| formula | symmetry | case | functional | remark | result |
|---|---|---|---|---|---|
| Rh atom dissolved interstitially in amorphous MgSiO₃ | - | q = +3, midgap Fermi level, mean over the most stable site in each supercell | r2SCAN+rVV10 on r2SCAN geometries | not checked against measurements; a learned potential made the glass | dissolution energy relative to bulk Rh 4.99 eV; solution energy with a gas-phase Rh atom as reference -0.80 eV |
| Ir atom dissolved interstitially in amorphous WO₃ | - | q = +2, midgap Fermi level, mean over the most stable site in each supercell | HSE06 on r2SCAN geometries | not checked against measurements; a learned potential made the glass; the glass settled further in some cells; charge or spin leaves the guest in some cells | solution energy with a gas-phase Ir atom as reference -7.54 eV |
| Nb₂N | P3̄1m | cadmium replacing nitrogen, lowest-energy inequivalent site | r2SCAN | not checked against measurements | Cd impurity formation energy, referenced to bulk Cd and N₂ 9.42 eV |
| RhAl | Pm-3m | Br trapped at a vacancy of Al, Br next to 8 Rh and 6 Al, including the vacancy's formation, Br taken from HBr with release of H2, removed Al referred to the pure element | r2SCAN | not checked against measurements | energy of solution ΔE_sol (ZPE not included) 6.33 eV; ZPE-corrected solution energy 6.32 eV |
| Ti₂AlN | P6₃/mmc | gold replacing nitrogen | r2SCAN | not checked against measurements | Au impurity formation energy, referenced to bulk Au and N₂ 9.35 eV |
| IrO₂ | P4₂/mnm | beryllium in an interstitial position | optB86b-vdW on r2SCAN geometries | not checked against measurements | dissolution energy of Be, referenced to bulk Be -1.75 eV |
| Hf | P63/mmc | interstitial Cl, most stable site, Cl next to 6 Hf, Cl taken from HCl with release of H2 | r2SCAN | not checked against measurements | energy of solution ΔE_sol (ZPE not included) 0.19 eV; ZPE-corrected solution energy 0.21 eV |
| an extra Ni atom in organosilicate glass (SiCOH) with one methyl group to each Si | - | charge +1, Fermi level at mid-gap, mean over cells' lowest sites | DD-PBE0 on r2SCAN geometries | not checked against measurements; the glass is a bond-switching model | solution energy with a gas-phase Ni atom as reference -1.68 eV |
| Mo₂N | I4₁/amd | bismuth replacing nitrogen | RPBE on r2SCAN geometries | not checked against measurements; the host's order may not be its lowest; the perfect host can distort, which makes this less sure | Bi impurity formation energy, referenced to bulk Bi and N₂ 9.54 eV |
| MoP | P6̄m2 | potassium replacing molybdenum, Δμ_i ≤ 0 and vacancy E_f ≥ 0 as the only bounds on the rich limits, no limits from other compounds | PBEsol on r2SCAN geometries | not checked against measurements | K impurity formation energy in the Mo-rich limit, referenced to bulk K 5.41 eV; K impurity formation energy in the P-rich limit, referenced to bulk K 3.89 eV |
| TiAlN₂ | I4₁/amd | magnesium replacing titanium, chemically ordered alloy | r2SCAN | not checked against measurements | defect formation energy of dissolved Mg, chemical potentials fixed by bulk Mg and bulk Ti 0.85 eV |
| Ti₅Si₃ | P6₃/mcm | antimony replacing titanium, most favorable crystallographically distinct site, rich conditions limited only by the pure elements or spontaneous vacancies, no other intermetallics or compounds included | optB86b-vdW on r2SCAN geometries | not checked against measurements | Sb impurity formation energy in the Ti-rich limit, referenced to bulk Sb 2.63 eV; Sb impurity formation energy in the Si-rich limit, referenced to bulk Sb 1.39 eV |
| amorphous-phase GeS₂ | - | one H2O molecule, most stable location in one simulation box, center-to-nearest-atom distance in undisturbed glass: 2.41 Å, shortest contact: H···S 2.14 Å | r2SCAN on r2SCAN+rVV10 geometries | not checked against measurements; a learned potential made the glass; bonds of the glass change | dissolution energy (referenced to the free gas, negative if favorable) -0.47 eV |
| NiSi₂ | Fm3̄m | scandium replacing nickel, Δμ_i ≤ 0 and vacancy E_f ≥ 0 as the only bounds on the rich limits, no limits from other compounds | r2SCAN | not checked against measurements | Sc impurity formation energy in the Ni-rich limit, referenced to bulk Sc 2.65 eV; Sc impurity formation energy in the Si-rich limit, referenced to bulk Sc 2.32 eV |
| WC | P-6m2 | Br trapped at a vacancy of W, Br next to 6 C and 2 W, including the vacancy's formation, Br taken from HBr with release of H2, removed W referred to the pure element | r2SCAN+rVV10 on rescaled r2SCAN geometries | not checked against measurements | energy of solution ΔE_sol (ZPE not included) 9.90 eV; heat of solution with the ZPE correction calculated in r2SCAN 9.90 eV |
| Ni2Al3 | P-3m1 | Rh on Al's site, the lowest of the inequivalent sites | PBEsol on r2SCAN geometries | not checked against measurements | defect formation energy of dissolved Rh, chemical potentials fixed by bulk Rh and bulk Al 1.19 eV |
| W | Im3̄m | substitutional cadmium | optB86b-vdW on r2SCAN geometries | not checked against measurements | dissolution energy of Cd, referenced to bulk Cd 2.25 eV |
| amorphous-phase As₂Se₃ | - | one H2O molecule, most stable location in one simulation box, center-to-nearest-atom distance in undisturbed glass: 3.11 Å, shortest contact: H···Se 2.57 Å | rev-vdW-DF2 on r2SCAN+rVV10 geometries | not checked against measurements; a learned potential made the glass | dissolution energy (referenced to the free gas, negative if favorable) -0.60 eV |
| RuTi | Pm-3m | In on Ru's site | optB86b-vdW on r2SCAN geometries | not checked against measurements | defect formation energy of dissolved In, chemical potentials fixed by bulk In and bulk Ru 2.22 eV |
| MoSi₂ | I4/mmm | bound Cl–vacancy pair, with the vacancy on the Si site,, Cl coordinated by 5 Mo and 9 Si, vacancy formation energy included, Cl from HCl releasing H₂, removed Si referenced to elemental Si | RPBE on rescaled r2SCAN geometries | not checked against measurements; vacancy energies converge slowly with the cell's size in this crystal | energy of solution ΔE_sol (ZPE not included) 4.69 eV; heat of solution with the ZPE correction calculated in r2SCAN 4.69 eV |
| TiC | Fm3̄m | osmium in an interstitial position | RPBE on r2SCAN geometries | not checked against measurements | dissolution energy of Os, referenced to bulk Os 8.32 eV |
| Ni₂Si | Pnma | gallium replacing silicon | r2SCAN | not checked against measurements | defect formation energy of dissolved Ga, chemical potentials fixed by bulk Ga and bulk Si 0.47 eV |
| MoN | Pnma | lanthanum replacing molybdenum, Δμ_i ≤ 0 and vacancy E_f ≥ 0 as the only bounds on the rich limits, no limits from other compounds | RPBE on r2SCAN geometries | not checked against measurements; the perfect host can distort, which makes this less sure | La impurity formation energy in the Mo-rich limit, referenced to bulk La 1.60 eV; La impurity formation energy in the N-rich limit, referenced to bulk La 1.16 eV |
| TaC | Fm-3m | interstitial S, most stable site, S takes a site of C and pushes that atom out, S next to 1 C and 6 Ta, host C displaced off the lattice sites, S taken from H2S with release of H2 | RPBE on rescaled r2SCAN geometries | not checked against measurements; the small cell strains the interstitial, raising its energy | energy of solution ΔE_sol (ZPE not included) 7.33 eV; heat of solution with the ZPE correction calculated in r2SCAN 7.27 eV |